| crystal | case | functional | remark | result |
|---|---|---|---|---|
| three-step thermal TaSi2 ALD on Si-terminated TaSi2(10-12) (pulse sequence Ta(N(CH3)2)5 → Si2Cl6 → H2) | doses: 10 Pa for 2 s then 100 Pa for 10 s then 100 Pa for 10 s, with 5 s purges | a mean-field microkinetic model on optB88-vdW//rev-vdW-DF2 (worse than guessing on published processes) | this model missed its lab check; the model has no sink for the precursor's carbon, so any that stays limits growth; saturation is unsure, as dense layers rebuild the surface; no growth of TaSi2, with solid Si3N4 favoured; that may be false, as this functional puts deposition too far uphill | net Si growth per cycle (100 °C) 0.00 atoms/nm²; net Ta growth per cycle (100 °C) 0.00 atoms/nm² |
| thermal ALD of TiSi2 on Si-terminated C54-TiSi2(111) from Ti(N(CH3)2)4, then SiH2I2 | doses: 10 Pa for 2 s then 100 Pa for 10 s, with 5 s purges | a mean-field microkinetic model on RPBE//rev-vdW-DF2 (worse than guessing on published processes) | this model missed its lab check; growth from the precursor alone may be false; the model has no sink for the precursor's carbon, so any that stays limits growth; saturation is unsure, as dense layers rebuild the surface; no growth of TiSi2; that may be false, as this functional puts deposition too far uphill; not yet steady | net Si growth per cycle (300 °C) 0.0058 atoms/nm²; net Ti growth per cycle (300 °C) 0.00 atoms/nm²; net Si growth per cycle (400 °C) 0.011 atoms/nm²; net Ti growth per cycle (400 °C) 0.00 atoms/nm² |
| thermal ALD of WSi2 on Si-terminated tetragonal WSi2(112) using W(CO)6, SiH4 and H2 in sequence | doses: 10 Pa for 2 s then 100 Pa for 10 s then 100 Pa for 10 s, with 5 s purges | a mean-field microkinetic model on r²SCAN+rVV10//rev-vdW-DF2 (worse than guessing on published processes) | this model missed its lab check; growth from the precursor alone may be false; the model has no sink for the precursor's carbon, so any that stays limits growth; saturation is unsure, as dense layers rebuild the surface; unlimited, CVD-like growth from an endless supply of gas, with solid WC favoured | net Si growth per cycle (400 °C) 35 atoms/nm²; net W growth per cycle (400 °C) 17 atoms/nm² |